Relaxed structures from a DFT study of the reaction IrF6* → IrF5* + F* on Ir(211) precovered with 7.3 NH per nm²

They can include metastable forms and reference structures, such as a clean host or a free molecule. Learned potentials proposed many of the starting structures, and made any amorphous part.

A slab (H8Ir72N8), relaxed in rev-vdW-DF2 with the first 36 atoms held:
88
Lattice="10.5678 0 0 -2.1136 10.3543 0 0 0 25" pbc="T T F"
Ir 9.511 0.863 6
Ir 7.397 2.589 6
Ir 5.284 4.314 6
Ir 3.17 6.04 6
Ir 1.057 7.766 6
Ir -1.057 9.492 6
Ir 3.523 0 6.788
Ir 1.409 1.726 6.788
Ir -0.705 3.451 6.788
Ir 7.75 5.177 6.788
Ir 5.636 6.903 6.788
Ir 3.523 8.629 6.788
Ir 5.988 0.863 7.575
Ir 3.875 2.589 7.575
Ir 1.761 4.314 7.575
Ir -0.352 6.04 7.575
Ir 8.102 7.766 7.575
Ir 5.988 9.492 7.575
Ir 0 0 8.363
Ir 8.454 1.726 8.363
Ir 6.341 3.451 8.363
Ir 4.227 5.177 8.363
Ir 2.114 6.903 8.363
Ir 0 8.629 8.363
Ir 2.466 0.863 9.151
Ir 0.352 2.589 9.151
Ir 8.806 4.314 9.151
Ir 6.693 6.04 9.151
Ir 4.579 7.766 9.151
Ir 2.466 9.492 9.151
Ir 7.045 0 9.938
Ir 4.932 1.726 9.938
Ir 2.818 3.451 9.938
Ir 0.705 5.177 9.938
Ir -1.409 6.903 9.938
Ir 7.045 8.629 9.938
Ir 9.503 0.865 10.712
Ir 7.389 2.581 10.692
Ir 5.28 4.308 10.708
Ir 3.176 6.033 10.694
Ir 1.048 7.756 10.697
Ir -1.054 9.485 10.713
Ir 1.397 1.721 11.463
Ir -0.687 3.45 11.488
Ir 7.71 5.188 11.498
Ir 5.633 6.894 11.481
Ir 3.529 8.616 11.502
Ir 1.406 10.351 11.47
Ir 1.77 4.339 12.245
Ir 6.007 0.865 12.264
Ir 3.846 2.57 12.278
Ir -0.352 6.045 12.285
Ir 8.122 7.785 12.255
Ir 6.003 9.492 12.279
Ir 2.092 6.867 13.043
Ir 8.424 1.749 13.114
Ir 6.362 3.428 13.101
Ir 4.198 5.119 13.119
Ir -0.018 8.572 13.141
Ir 8.394 10.328 13.1
Ir 8.74 4.251 13.768
Ir 4.508 7.721 13.93
Ir 2.506 9.51 13.905
Ir 2.506 0.854 13.974
Ir 0.277 2.666 13.95
Ir 6.714 5.995 13.96
Ir 4.957 1.793 14.533
Ir 2.849 3.398 14.567
Ir 0.727 5.227 14.645
Ir 7.077 8.606 14.648
Ir 7.02 0.103 14.664
N 0.628 0.864 14.742
Ir 9.14 6.861 14.657
N 4.884 5.946 14.794
N 0.72 9.403 14.805
N 3.732 8.913 15.381
N 1.178 3.537 15.632
H 0.312 0.562 15.673
H 4.65 5.596 15.732
N 7.416 6.907 15.677
H 0.506 9.058 15.749
N 6.355 9.942 15.893
N -0.105 6.344 16.002
H 3.423 8.621 16.317
H 0.962 3.251 16.593
H 7.205 6.598 16.635
H 6.126 9.682 16.864
H -0.34 6.026 16.953
